K2NaPO4 (I-4) by r²SCAN → in-plane (ab) electron effective mass 0.51 m₀, effective electron mass in the c direction 0.53 m₀
Li2NiW2O8 (P-1) by r2SCAN+U → effective mass m_n* for electrons 11° away from [101] 3.5 m₀, effective mass of conduction electrons along a direction inclined 28° to the reciprocal lattice vector a* 7.9 m₀, conduction-band effective mass 20° off the ac-plane normal 9.8 m₀
Cs2RbOF (Cmcm) by r2SCAN+rVV10 → effective electron mass in the c direction 0.38 m₀, electron effective mass along a 0.47 m₀, b-axis electron effective mass 0.49 m₀
C14H24N6Rb2 (P-1) by r2SCAN+rVV10 → electron effective mass at 5° from the c axis 4.1 m₀, m_e* at 8° from a 26 m₀, conduction-band effective mass 7° off the ac-plane normal 45 m₀
Ag2MnPdCl6 (R3) by r2SCAN+U → in-plane (ab) electron effective mass 2.1 m₀, effective electron mass in the c direction 1.4 m₀
LiSmP4O12 (C2/c) by r²SCAN → effective mass of conduction electrons along a direction inclined 16° to the reciprocal lattice vector a* 0.53 m₀, b-axis electron effective mass 0.54 m₀, electron effective mass at 16° from the c axis 0.58 m₀
BaIn2ThCl8 (Pmmm) by r2SCAN+rVV10 → electron effective mass along a 4.0 m₀
C28H32ClCuN8S4 (I-4) by r2SCAN+rVV10 → in-plane (ab) electron effective mass 15 m₀, effective electron mass in the c direction 6.4 m₀
Rb2NaAl2(PO4)3 (P2_1/c) by r²SCAN → b-axis electron effective mass 0.49 m₀, m_e* at 13° from a 0.51 m₀, electron m* at 13° relative to the a–b plane normal 0.54 m₀
BaTiNb2O8 (C2/m) by r²SCAN → b-axis electron effective mass 0.85 m₀, electron effective mass along a 1.7 m₀, effective electron mass in the c direction 12 m₀
Cu3SbS3 (P2_1/c) by r²SCAN → effective electron mass in the c direction 0.76 m₀, b-axis electron effective mass 0.84 m₀, electron effective mass along a 1.9 m₀
BeP2 (beryllium diphosphide) (P4_12_12) by r²SCAN → in-plane (ab) electron effective mass 1.1 m₀, effective electron mass in the c direction 0.71 m₀
K2HgGeO4 (I-4) by r²SCAN → in-plane (ab) electron effective mass 0.46 m₀, effective electron mass in the c direction 0.47 m₀
Sr2BiIn3O8 (R3m) by r²SCAN → in-plane (ab) electron effective mass 0.65 m₀, effective electron mass in the c direction 0.82 m₀
Sr2Fe2O5 (Pbcm) by r2SCAN+U → effective electron mass in the c direction 11 m₀, electron effective mass along a 11 m₀, b-axis electron effective mass 48 m₀
CaCd2Cl6 (R3) by r2SCAN+rVV10 → in-plane (ab) electron effective mass 0.45 m₀, effective electron mass in the c direction 0.56 m₀
Li2AgP2O7 (C2/c) by r²SCAN → electron effective mass at 2° from the c axis 13 m₀, b-axis electron effective mass 25 m₀, effective mass of conduction electrons along a direction inclined 2° to the reciprocal lattice vector a* 38 m₀
C14H14IN3 (P-1) by r2SCAN+rVV10 → effective mass m_n* for electrons 18° away from [11−1] 1.8 m₀, electron effective mass m_e* (17° off the b-axis) 3.7 m₀, effective mass m_n* for electrons 22° away from [1−11] 46 m₀
U2NpO6 (P-3m1) by r2SCAN+U → in-plane (ab) electron effective mass 3.1 m₀
La3CuO2Se3 (Pnma) by r²SCAN → b-axis electron effective mass 0.50 m₀, electron effective mass along a 5.8 m₀, effective electron mass in the c direction 7.7 m₀
Li5PSe4F2 (Amm2) by r²SCAN → electron effective mass along a 0.32 m₀, b-axis electron effective mass 0.64 m₀, effective electron mass in the c direction 2.5 m₀
KCaBO3 (P6_3/mmc) by r²SCAN → in-plane (ab) electron effective mass 0.75 m₀, effective electron mass in the c direction 0.37 m₀
Ca2NiCoN2 (Pmmm) by r²SCAN → effective electron mass in the c direction 0.18 m₀, b-axis electron effective mass 0.29 m₀, electron effective mass along a 7.0 m₀
NaSr2CrF8 (P21/c) by r2SCAN+U → b-axis electron effective mass 26 m₀, effective mass of conduction electrons along a direction inclined 8° to the reciprocal lattice vector a* 38 m₀
Cs2HgB9Se9 (P-1) by r²SCAN → effective mass m_n* for electrons 10° away from [1−11] 0.64 m₀, effective mass m_n* for electrons 18° away from [10−1] 0.76 m₀, effective mass m_n* for electrons 12° away from [110] 1.0 m₀
BaAg2SiTe2S2 (C2) by r2SCAN+rVV10 → b-axis electron effective mass 0.43 m₀, electron effective mass perpendicular to the ab plane 0.48 m₀, electron effective mass along a 0.64 m₀
SrPuN2 (P6_3/mmc) by r²SCAN → in-plane (ab) electron effective mass 2.4 m₀, effective electron mass in the c direction 1.1 m₀
CsCeTeCl2 (Cmcm) by r2SCAN+rVV10 → electron effective mass along a 0.39 m₀, effective electron mass in the c direction 0.40 m₀
BaWN3 (P2) by r²SCAN → effective mass of conduction electrons along a direction inclined 18° to the reciprocal lattice vector a* 0.28 m₀, electron effective mass at 18° from the c axis 0.89 m₀, b-axis electron effective mass 3.8 m₀
Ag2SiAs2 (I-42d) by r²SCAN → in-plane (ab) electron effective mass 0.18 m₀, effective electron mass in the c direction 0.61 m₀
Tl2SbBr5 (C2) by r2SCAN+rVV10 → b-axis electron effective mass 0.13 m₀, electron effective mass at 2° from the c axis 7.2 m₀
CsKCdCl4 (P2_1/m) by r2SCAN+rVV10 → b-axis electron effective mass 0.52 m₀, effective mass m_n* for electrons 6° away from [101] 0.54 m₀, m_e* at 20° from a 0.56 m₀